First-principles data

At the BEEF-vdW on rescaled rev-vdW-DF2 geometries level, Pd in place of one Ru atom 4.3 Å below the Al-terminated RuAl(100) surface (remark: the same calculation in rev-vdW-DF2 missed its lab check on pure metals) shows a substitution energy of Pd for Ru relative to bulk Pd and bulk Ru of -0.83 eV.
At the optB88-vdW//rev-vdW-DF2 level, O atom transfer from adsorbed MoO₂Br₂ to the Si-terminated (112) surface of tetragonal MoSi₂, leaving MoOBr₂* (remark: this method puts whole depositions too far uphill) shows a reaction energy E_rxn, non-interacting separate adsorbates of -0.50 eV.
At the DD-PBE0 level, interstitial O in amorphous In-Ga-O with an In/Ga atomic ratio of 1/5 (at a site where it rests at charge 0 as a peroxide ion, with O bonded to Ga at 1.94 Å, Ga at 1.95 Å, and O bonded to Ga at 1.94 Å) (remark: a learned potential made the glass; not checked against measurements, and a related check on crystals missed; one site in one model; includes a lasting rearrangement of the glass) shows a (0/2-) thermodynamic transition level below the conduction band edge of 1.73 eV and a (0/2-) thermodynamic transition level above the valence band edge of 2.25 eV.
At the DFT (r2SCAN) level, an O atom (neighbours Zn at 1.94 Å (which has 4 O), Ga at 1.95 Å (4 O), In at 2.13 Å (5 O), In at 2.44 Å (5 O); 2.93 Å from the defect) at an O vacancy (charge +1; the missing O was bonded to 1 In and 3 Zn; nearest metals In at 2.1 Å, Zn at 2.1 Å, Zn at 2.4 Å, Zn at 3.0 Å and Zn at 3.1 Å) in low-density amorphous InGaZnO₄ (4.75 g/cm³) (remark: not checked against measurements; a learned potential made the glass; it may ionize in a larger cell; this form is never the stable one in HSE06) shows a ¹⁷O a_iso of -75.8 MHz, a principal ¹⁷O hyperfine coupling constant of smallest magnitude of -70.0 MHz, an intermediate-magnitude principal value of the ¹⁷O hyperfine tensor of -70.4 MHz and a ¹⁷O hyperfine tensor eigenvalue of greatest magnitude of -87.1 MHz.
At the hybrid DFT (HSE06) level, interstitial oxygen in amorphous indium gallium zinc oxide (In:Ga:Zn = 4:1:1) (where, in charge state 0, a peroxide bond joins an O bound to Zn (2.04 Å) and In (2.20, 2.46 Å) with an O bound to In (2.10, 2.35 Å), E_F at the conduction band bottom, referenced to half the energy of O₂) (remark: a learned potential made the glass; not checked against measurements, and a related check on crystals missed; a single hole may be bound too weakly; one site in one model) shows a defect formation energy, q = -1 of 0.77 eV.
At the ωB97M-V//ωB97X-D3(BJ) level, the dissociation of gaseous BH₂(NH₃) into BH₂ and NH₃ (remark: not checked against measurements) shows an energy required to break the bond at T = 0 K of 1.30 eV.
According to ωB97M-V//ωB97X-D3(BJ), the gas-phase dissociation SnMe2(SiH3)⁺ → SnMe(SiH3) + CH3⁺ (remark: not checked against measurements) has a dissociation energy at 0 K of 5.14 eV.
According to rev-vdW-DF2, an ordered monolayer of the phosphonic acid C11H25O4P (R-PO(OH)2 → RPO3H* + ½ H2, R = 11-hydroxyundecyl) on pristine (110) facet of Mo (3.58 molecules per square nanometre, with 1 in the computational cell) (remark: this kind of calculation missed its lab check) has a monolayer thickness (top atom of the uncoated surface to top atom of the molecules, excluding H) of 12.3 Å.
At the PBE0-D3(BJ)//ωB97X-D3(BJ) level, the gas-phase reaction e + FeBr₂(CO) → FeBr(CO) + Br⁺ + 2e (remark: not checked against measurements) shows a thermodynamic threshold energy at 0 K of 14.67 eV.
At the rev-vdW-DF2 on r2SCAN+rVV10 geometries level, single potassium adatom on suspended monolayer HfS₂ (1T polytype) without defects (remark: not checked against measurements; may not be converged) shows a penetration barrier through the sheet from the landing site of 6.40 eV.
At the ωB97M-V//ωB97X-D3(BJ) level, the gas-phase ion-pair formation e⁻ + Ru(Me-amd)(CO) → Ru(CO)⁺ + Me-amd⁻ + e⁻ (Me-amd: N,N'-dimethylacetamidinato) (remark: not checked against measurements) shows a thermodynamic threshold energy at 0 K of 9.14 eV.
At the hybrid DFT (HSE06) level, the N vacancy in beta-silicon nitride (on N bonded to 3 Si at 1.74 Å on average, magnetization 1 μB per cell at charge -2 and 0 μB per cell at charge -3) (remark: such energies were too low in their lab check) shows an E_opt (vertical), electron photoionization to the conduction band from charge -3 of 1.42 eV and a vertical emission energy for radiative hole capture at charge state -3 of 4.34 eV.
At the DFT (r2SCAN) level, a-HfO₂/a-In₃GaZn₂O₈ interface with a nearby oxygen vacancy (0.5 Å into the amorphous In3GaZn2O8 from interface 1, total charge +2, reaction: H in the O vacancy + H on a nearby anion → the vacancy + H2) (remark: one path at one site in one model; the reactants have a lower arrangement; not checked against measurements) shows an activation energy of the forward reaction of 0.78 eV and a reaction energy, ΔE of 0.67 eV.
According to HSE06 on r2SCAN geometries, an O atom (bonded to 2 In and 2 Zn; 3.37 Å from the defect) at interstitial H (charge -1; as a hydroxyl; nearest metals Zn at 2.3 Å, Zn at 2.5 Å, Zn at 2.7 Å, In at 2.7 Å and In at 2.8 Å) in amorphous In-Ga-Zn oxide (In:Ga:Zn = 4:2:3) (remark: such values missed their lab check; a learned potential made the glass; it may ionize in a larger cell; metals trap two of the electrons, and in HSE06 such forms are almost never as stable as charge +1) has a ¹⁷O C_Q of 2.96 MHz.
According to transition-state theory on ωB97M-V//r2SCAN+rVV10 with a CCSD(T) cluster correction, the reaction O-H* + (O)2Si(OEt)2* → (O)3Si(OEt)* + EtOH (later ligand exchange; following O-H* + Si(OEt)4 → O-Si(OEt)3* + EtOH and then O-H* + O-Si(OEt)3* → (O)2Si(OEt)2* + EtOH; the grafted Si is bonded to two O of the surface) on amorphous SiO₂ with 4.1×10¹⁴ OH/cm² (surface supercell of 1.45 nm²) (remark: r2SCAN+rVV10 missed its lab check on barriers; may be largely strain; one patch of a glass that a learned potential made) has a log10 of the rate constant in s⁻¹ at 100 °C of -12.3, a log10 of the rate constant in s⁻¹ at 200 °C of -7.0, a log10 of the rate constant in s⁻¹ at 300 °C of -3.6 and a log10 of the rate constant in s⁻¹ at 400 °C of -1.2.
At the RPBE level, Cl at the Σ13 (320) symmetric tilt grain boundary about [001] in fcc Cu (0.69 nm² per solute atom) (remark: only its sign in r2SCAN was checked against measurements) shows a Rice-Wang change in work of separation per solute atom, solute left in its as-cleaved position (negative if embrittling) of -2.52 eV.
At the r2SCAN on r2SCAN+rVV10 geometries level, arsenic-doped 2H-WS₂ (P63/mmc) at a doping level of 7.7×10²⁰ atoms/cm³ (2.08% S-site substitution) (layered bulk, neutral dopants in a periodic supercell, undoped r2SCAN+rVV10 lattice parameters, without SOC) (remark: not checked against measurements) shows an E_V − E_F of 0.403 eV and a conduction band minimum relative to the Fermi level of 1.495 eV.
According to DD-PBE0 on HSE06 geometries, Ni on In's site in bixbyite In2O3 in Ia-3 (charge 0, spin 1/2, on the In site with 6 O at a mean 2.18 Å, about Ci symmetry) has a sum of In atomic spin populations of 0.01 electrons, a sum of Ni atomic spin populations of 0.99 electrons and a sum of O atomic spin populations of 0.00 electrons.
At the ωB97M-V/SMD//B3LYP-D4 level, the aqueous cleavage of the Sn-O bond of Sn(OH)3-OZn(OH)(H2O)2 (a cluster model of an oxide of In, Ga, Zn or Sn, such as IGZO or ITO) by HCl (3 further explicit waters, etchant at 1 mol/L, its parts already together, a path on which the metal first binds the new group) (remark: this method missed its lab check; the metal has fewer neighbors than in many solids, so may react far more easily than its film; the metal may hold too few waters; ωB97M-V's barriers on metals are below measured ones; forms with a further bridge, which can be much lower, were left out) shows a free energy of activation ΔG_act (25 °C, max. rise from reactants or any prior minimum) of 63.2 kJ/mol and a common logarithm of the transition-state theory (TST) rate per bond per second with 1 molar pre-associated etchant at 25 °C of 1.7.
At the HSE06 at r2SCAN's lattice level, an O interstitial in hexagonal gallium(III) nitride (charge 0, Cs symmetry, local vibrational mode: the 2nd highest of 3, in a phonon gap) (remark: its lab check passed, but had no case like this) shows an ω_harm of 438 cm-1.
At the DFT (r2SCAN) level, H trapped at a vacancy of Cu in tetragonal copper dialuminide in I4/mcm (nearest neighbors of H: 2 Al) shows a q_Bader(H) of -0.93 e and a V_Bader(H) of 7.6 Å³.
According to PBE0-D3(BJ)//ωB97X-D3(BJ), the formation of Zn(SiCl₃)Cl from ZnCl₂ and SiCl₂ via gas-phase insertion has a ΔH_r(T = 298 K) of -156.6 kJ/mol.
According to hybrid DFT (HSE06), Ga-site Si in free-standing GaSe single layer (remark: such values missed their lab check) has a (+/-) thermodynamic transition level above the valence band edge of 2.15 eV, a (+/-) thermodynamic transition level below the conduction band edge of 0.70 eV and a (+1/-1) charge transition level relative to the vacuum level of -4.16 eV.
At the HSE06 on r2SCAN geometries level, an O atom (bonded to 4 In; 3.17 Å from the defect) at interstitial H (charge +1; as a hydroxyl; nearest metals Zn at 2.4 Å, Ga at 2.5 Å, In at 2.6 Å, In at 2.7 Å and In at 2.7 Å) in In-Ga-Zn oxide (amorphous, 2:1:1 metal atomic ratio) (remark: such values missed their lab check; a learned potential made the glass) shows a ¹⁷O C_Q of -1.58 MHz.
At the LAK on r2SCAN geometries level, an O atom (bonded to 1 In, 1 Ga and 2 Zn; 2.57 Å from the defect) at an O vacancy holding one H (charge -1; as H on metal; the missing O was bonded to 1 In, 1 Ga and 2 Zn; nearest metals Zn at 1.9 Å, Zn at 1.9 Å, In at 2.5 Å, Ga at 2.9 Å and In at 3.4 Å) in In-Ga-Zn oxide (amorphous, 1:1:2 metal atomic ratio) (remark: such values missed their lab check; a learned potential made the glass; it may ionize in a larger cell; metals trap two of the electrons, and in HSE06 such forms are almost never as stable as charge +1; includes a lasting rearrangement of the glass) shows a ¹⁷O C_Q of 2.28 MHz.
At the LC-ωPBE-D3(BJ)/SMD//B3LYP-D4 level, HCl + Zr(OH)₃(OSi(OH)₃) → Si(OH)₄ + ZrCl(OH)₃ (in water) (1 M undissociated species in pure water, implicit solvent only) (remark: checked against only a few measurements) shows a ΔG of reaction (25 °C) of -24.3 kJ/mol.
At the DFT (PBEsol) level, randomly placed interstitial N atoms in cubic cobalt monosilicide in P2₁3 (c = 3.1/100 per lattice site) shows a root mean square deviation (RMSD) of atomic positions from the lattice sites of 0.12 Å, a largest principal strain against the perfect crystal at equal volume (in any cell, uncertain by up to 2 points) of 0.7 %, an average interstitial–Si coordination number of 2 and an average interstitial–Co coordination number of 2.7.
At the r2SCAN + Boltzmann transport with a constant relaxation time level, cubic AlPt₂Mg₃ in Fd-3m (r2SCAN-optimized geometry) (remark: this method missed its lab check on Hall coefficients for a constant mean free path) shows a low-field Hall coefficient R_0 at T = 295 K of -2.05 ×10⁻¹⁰ m³/C.
At the optB88-vdW//rev-vdW-DF2 level, rock-salt niobium(IV) carbide in Fm-3m (remark: not checked against measurements) shows an enthalpy of formation of -0.60 eV per atom. When NbC (Fm-3m) is measured, the formation enthalpy is -33 kcal/mol (NaCl type, 298 K).
At the detailed balance with unit sticking on r2SCAN+rVV10//rev-vdW-DF2 level, Al(Me-amd)(CH3)2 adsorbed on Ru(10-15) (Me-amd: N,N'-dimethylacetamidinate) (remark: the same calculation in rev-vdW-DF2 missed its lab check on binding energies; some starts fell apart, so it may be short-lived) shows a log10(k_des/s⁻¹) at 200 °C of -16.4, a log10(k_des/s⁻¹) at 300 °C of -9.8 and a log10(k_des/s⁻¹) at 400 °C of -5.1.
According to DFT (r2SCAN), an O atom (bonded to 1 In and 2 Ga; to 1 In and 3 Ga without the defect; 2.58 Å from the defect) at an O vacancy holding two H (charge +2; as one H on metal and a hydroxyl; the missing O was bonded to 1 In and 2 Ga; nearest metals Ga at 1.8 Å, Ga at 1.9 Å, In at 2.4 Å, Ga at 3.4 Å and In at 3.8 Å) in indium gallium oxide (amorphous, 1 In per 1 Ga) (remark: such values missed their lab check; a learned potential made the glass) has a ¹⁷O C_Q of 3.88 MHz and an asymmetry parameter of the nuclear quadrupole interaction of 0.84.
At the DFT (PBEsol) level, orthorhombic Pd₃Ti₂ in Cmcm (r2SCAN-relaxed structure, c < b < a) shows a Sharvin conductance per unit area through the (111) plane of 0.485 ×10¹⁵ S/m².